Computed values

Formula  Case  Functional  Remark  Log10 of the reaction probability per collision from the gas (300 °C, if the layer doesn't block it)
the reaction CH3CH2OH* → CH3CH2O* + H* on Ru(0001) precovered with 1.9 chd per nm²  1.59 nm² cell, chd: 1,3-cyclohexadiene  harmonic transition-state theory on RPBE//rev-vdW-DF2  any barrier to entering the layer is left out  -10.6
the reaction Rh(cod)(Cp)* → Rh(Cp)* + cod* on Rh(111) precovered with 5.1 H per nm²  1.57 nm² cell, cod: 1,5-cyclooctadiene  harmonic transition-state theory on rev-vdW-DF2  this method missed its lab check on clean surfaces' barriers; any barrier to entering the layer is left out; DFT didn't follow the whole path; may be too fast, as any rise to the separated fragments isn't counted  -4.3
loss of one O atom from adsorbed HCOOH to the Mo(321) surface, leaving CHOH* and O*, at a C6H6 precoverage of 1.2 per nm²  cell cross-section 1.67 nm^2  harmonic transition-state theory on rev-vdW-DF2  this method missed its lab check on clean surfaces' barriers; any barrier to entering the layer is left out  0.0
the reaction H2O* → OH* + H* on Ir(211) precovered with 1.6 hfac per nm²  1.82 nm² cell, hfac: hexafluoroacetylacetonate  harmonic transition-state theory on RPBE//rev-vdW-DF2  any barrier to entering the layer is left out  -5.9